Calculated properties

HSE06 hybrid DFT run on Ba3SrCaO5 in Cm finished: enthalpy of formation = -2.62 eV per atom
optPBE-vdW run on CeOsSi3 in I4mm finished: enthalpy of formation = -0.58 eV per atom
DFT-LDA run on ISbSr2 in R-3m finished: enthalpy of formation = -1.52 eV per atom
r2SCAN meta-GGA run on GePbPt4Sn2Zr4 in Cm finished: enthalpy of formation = -1.07 eV per atom
r²SCAN+rVV10 run on Ge2S2Sb2Te3 in R3m finished: enthalpy of formation = -0.11 eV per atom
MS-PBEl run on CuCN in P6mm (remark: doubtful: it includes the strain energy of another functional's geometry) finished: enthalpy of formation = 0.46 eV per atom; vs measured: CuCN (phase not stated): formation enthalpy 96.2 kJ/mol (298 K)
PET-OMAD-S (machine-learned potential) run on CNTaV3 in Imm2 finished: enthalpy of formation = -0.73 eV per atom
rVV10 run on SeAsPO6F2 in P3 finished: enthalpy of formation = -1.50 eV per atom
DFT (PBEsol) run on B2LaRu2 in Fddd finished: enthalpy of formation = -0.50 eV per atom
r2SCAN meta-GGA run on ZrTaSn2S4Se4 in C2/m (remark: doubtful: it includes the strain energy of another functional's geometry) finished: enthalpy of formation = -0.87 eV per atom
DFT (PBEsol) run on Br6CaCs2Mn in P-3m1 finished: enthalpy of formation = -1.72 eV per atom
HSE06 hybrid DFT run on AlGaSe3 in R32 (remark: doubtful: it includes the strain energy of another functional's geometry) finished: enthalpy of formation = -0.70 eV per atom
PET-MAD-S 1.6 (machine-learned potential) run on YZn3Al4 in P4/mmm finished: enthalpy of formation = -0.28 eV per atom
DFT (PBEsol) run on CaH2Pd in R-3m finished: enthalpy of formation = -0.49 eV per atom
DFT (PBEsol) run on KTlZn2F6 in Fm-3m finished: enthalpy of formation = -2.32 eV per atom
HSE06 hybrid DFT run on CGe3Si4 in P3m1 finished: enthalpy of formation = 0.32 eV per atom
DFT (PBEsol) run on LaMg6Zr in P4/mmm finished: enthalpy of formation = 0.01 eV per atom
PET-OMAD-S (machine-learned potential) run on Na3AgBr3I in Pm-3m finished: enthalpy of formation = -1.23 eV per atom
r2SCAN meta-GGA run on AlMoTi in P63/mmc finished: enthalpy of formation = -0.31 eV per atom
DFT-LDA run on LiBiCl6 in P312 finished: enthalpy of formation = -0.99 eV per atom
HSE06 hybrid DFT run on MoPd10Ta in C2/m finished: enthalpy of formation = -0.32 eV per atom
r2SCAN meta-GGA run on BaGaSr in F-43m finished: enthalpy of formation = -0.25 eV per atom
r²SCAN+rVV10 run on HfSe3Te3Zr2 in Cm finished: enthalpy of formation = -1.29 eV per atom
PET-OMat-S+D3(BJ) (machine-learned potential) run on GeSbTe3 in R-3 finished: enthalpy of formation = -0.08 eV per atom